Computed values

monoclinic CaSnI4 (C2/m) | r2SCAN meta-GGA | non-SOC r2SCAN band gap 2.46 eV
orthorhombic Eu2TiSbO7 (Ima2) | r2SCAN meta-GGA | occupation n_5s per Sb atom 0.7 | antimony 5s band centre (filled states only, Fermi level at zero) -10.80 eV | occupation n_5p per Sb atom 1.1 | antimony 5p band centre (filled states only, Fermi level at zero) -7.54 eV | occupation n_2p per O atom 4.9 | oxygen 2p band centre (filled states only, Fermi level at zero) -4.94 eV
triclinic C18H20N8NiO2 (P-1) | r2SCAN+rVV10 | energy separation between the two highest valence bands 0.59 eV
tetragonal Y3ScPt12 (P4/mmm) | r2SCAN meta-GGA | ρλ product along the least favorable axis 16.1 ×10⁻¹⁶ Ω m²
rhombohedral SrBi2HfO6 (R3) | r2SCAN meta-GGA | occupation n_6s per Bi atom 1.8 | DOS-weighted average of E − E_VBM over occupied Bi 6s states -8.26 eV | occupation n_6p per Bi atom 1.4 | DOS-weighted average of E − E_VBM over occupied Bi 6p states -3.54 eV | occupation n_5d per Hf atom 1.7 | DOS-weighted average of E − E_VBM over occupied Hf 5d states -3.12 eV
orthorhombic Ca3InGa (Cmcm) | r2SCAN meta-GGA | V_zz(In) -1.67 ×10²¹ V/m² | (V_xx − V_yy)/V_zz at the In site 0.03 | size of the In NMR quadrupolar coupling C_Q 31.2 MHz | position of the highest-frequency peak in the indium NQR spectrum 5.20 MHz | V_zz(Ga) -1.28 ×10²¹ V/m² | (V_xx − V_yy)/V_zz at the Ga site 0.04
rhombohedral La6RuIr (R-3), 193Ir nuclear gamma resonance (NGR) spectrum | r2SCAN meta-GGA | δ_IS (Ir, rel. to Ir metal) 3.86 mm/s
Sr2PdAuGa4 (Amm2) | r2SCAN meta-GGA | hyperbolic window width 0.00 eV | mean imaginary part of the interband dielectric function from 800 to 2500 nm 34
orthorhombic Sc3RhGaAl2Ge2 (Amm2) | r2SCAN meta-GGA | G 79.4 GPa | elastic modulus 193 GPa | ν 0.21 | calculated density 5.41 g/cm3 | bulk modulus B 112 GPa | universal elastic anisotropy index 0.17
triclinic CaV(BO3)2 (P-1) | r2SCAN+U | mean atomic volume 10.3 Å³ per atom
tetragonal Hf2AlGe4 (P-4m2) | r2SCAN meta-GGA | total DOS at the Fermi energy calculated with SOC 0.22 per eV per atom
orthorhombic Ca4Cu3Ga (Pmm2) | r2SCAN meta-GGA | average atomic basin volume of calcium from Bader analysis 16.4 Å3 | average atomic basin volume of copper from Bader analysis 31.5 Å3 | average atomic basin volume of gallium from Bader analysis 34.7 Å3